First-principles data

crystal  case  method  B height above the topmost atoms of the clean surface [Å]  closest boron–tungsten contact distance [Å]  q_Bader(B) [e]
subsurface interstitial B under the W(110) surface  1.8 B atoms/nm², most stable site 2.15 to 4.3 Å deep  rev-vdW-DF2  -3.23  2.00  -1.05